Crystal	Space group	System	Method	Remark	Result
Hf3Co2NiGa3	P-62m	-	r²SCAN	-	mean local plus induced spin moment per Co atom 0.50 μ_B
TaVRhPt	Pmmm	-	r2SCAN + spin-orbit coupling	-	orbital magnetic moment of vanadium with spins along the b axis -0.056 μ_B; m_orb(Pt) for M ∥ c -0.003 μ_B
LiVO2(TeO3)	P212121	vanadium on the tellurium site	r2SCAN with HSE06 band edges	-	(0/+) defect level above the top of the valence band 2.57 eV; (0/+) defect level below the bottom of the conduction band 1.45 eV; (-/0) defect level above the top of the valence band 2.86 eV; (-/0) defect level below the bottom of the conduction band 1.16 eV
Ba2LaTaO6	P21/c	barium-site yttrium, in the growth that favours it most	r2SCAN with HSE06 band edges	further charges may be stable	defect formation energy at the valence band maximum (q = +1) -1.83 eV; defect formation energy at the valence band maximum (q = 0) 2.89 eV; defect formation energy at the valence band maximum (q = -1) 8.36 eV
BiSb3Te3S3	Cm	-	r2SCAN + spin-orbit coupling	The undoped crystal's own electrons and holes change the coefficient by 10 μV/K or more up to 10¹⁸ per cm³ at 300 K, up to 10¹⁹ at 600 K and up to 10¹⁹ at 900 K, and the second set's often at heavier doping and lower temperature too. Those values hang on the gap, and on giving electrons and holes the same relaxation time. r2SCAN usually makes a gap too narrow. HSE06 gives these bands a gap of 0.27 eV	Seebeck coefficient along the maximum-conductivity direction at zero doping and T = 900 K -40 μV K⁻¹
Cu2InAlSeS3	P1	-	r²SCAN	-	square root of the per-axis mean-square displacement (MSD) of Cu at 0 K 0.054 angstrom; square root of the per-axis mean-square displacement (MSD) of In at 0 K 0.041 angstrom; square root of the per-axis mean-square displacement (MSD) of Al at 0 K 0.052 angstrom; square root of the per-axis mean-square displacement (MSD) of Se at 0 K 0.042 angstrom; square root of the per-axis mean-square displacement (MSD) of S at 0 K 0.050 angstrom
Fe3AuO	Cmcm	-	r2SCAN + spin-orbit coupling	-	magneto-crystalline anisotropy energy density K_MCA 0.57 MJ/m³; MCA energy 0.074 meV per magnetic atom; anisotropy field B_a 0.79 T; κ (magnetic hardness) 0.47; theoretical maximum energy product 635 kJ/m³
Th2CuAuAl6	P4mm	Mössbauer signal from 197Au nuclei	r²SCAN	-	quadrupole splitting ΔE_Q of Au 0.69 mm/s; V_zz at the Au nucleus 6.51 ×10²¹ V/m²; Au quadrupolar asymmetry parameter η_Q 0.00